Computed values

We ran BEEF-vdW on the (11-20) surface of LaPt4CuGa2 [R-3m] (4.2 Å film) and found that its work function is 4.7 eV.
When Y$_2$Sc$_2$AlN$_5$(100) surface [C2/m, #12] (film 14.1 angstroms in thickness) is calculated with r2SCAN, the surface energy is 3.0 J/m2.
When ordered Si$_{0.5}$Sn$_{0.5}$(001) surface [Fmmm, #69] (H-terminated 16.4 Å slab) is calculated with HSE12s, the calculated smallest direct gap is 0.248 eV.
We ran HSEsol on Ti$_2$Ag(100) surface [I4/mmm, #139] (film 4.4 angstroms in thickness) and found that its density of states within about 0.2 eV of the Fermi level is 0.683 states/eV per atom.
We ran PBEsol on the (001) surface of LiYF4 [I41/a] (8.0 Å film) and found that its electron affinity is 1.7 eV.
When a neutral F vacancy (site 6 of 6) in a sheet of MnTa2F12 (30-atom cell) is calculated with r2SCAN, the net spin moment of the cell is 11 μB and the largest spin moment on one atom is 4.417 μB.
We ran LDA on La$_2$NSeF(110) surface [C2/m, #12] (film 3.8 angstroms in thickness) (remark: doubtful: it includes the strain energy of another functional's geometry) and found that its surface energy is 1.0 J/m2.
We ran optPBE-vdW on the point defect $\mathrm{Zr_{Hf}}$ in ordered Hf$_2$Ge$_{0.5}$Si$_{0.5}$ [P4/mcc, #124] (1 out of 16) (remark: doubtful: it includes the strain energy of another functional's geometry) and found that its substitution energy is -0.1 eV.
When a two-dimensional (2D) nanosheet of Re2SSeTe2 [#2] (layer count 1) is calculated with r2SCAN+D3(BJ), the formation energy is -0.3 eV/atom.
We ran HSE06 on a thin (0001)-oriented layer of Co$_2$Si$_3$ (ca. 9 Å thick, outermost silicon exchanged for aluminum) (remark: doubtful) and found that its work function is 4.0 eV.
We ran PBEsol on the (0001) surface of Ti3Mo2 [R-3m] (13.7 Å film) and found that its surface energy is 2.5 J/m2.
We ran PET-OMAD-S (machine-learned potential) on the point defect $\mathrm{Cd_{Sn}}$ (next to 4 In, 6 Mg and 2 Sn) in Mg$_3$In$_2$Sn$_3$ [P$\bar{1}$, #2] (1 out of 12) and found that its substitution energy is 0.1 eV.
We ran BEEF-vdW on Ti$_2$VSi$_6$ [C222, #21] and found that its density of states within about 0.4 eV of the Fermi level is 0.378 states/eV per atom.
We ran r2SCAN on Ba$_2$Pt$_6$SiAs [R$\bar{3}$m, #166] and found that its volume is 21 Å³/atom.
We ran LDA on BaCa$_2$Mg$_9$ [R$\bar{3}$m, #166] (remark: doubtful: it includes the strain energy of another functional's geometry) and found that its formation energy is -0.1 eV/atom.
We ran r2SCAN on ordered YSc$_{0.5}$Al$_{0.5}$N$_2$ [I$\bar{4}$, #82] and found that its lattice constant a is 5.002 Å and its lattice constant c is 9.607 Å.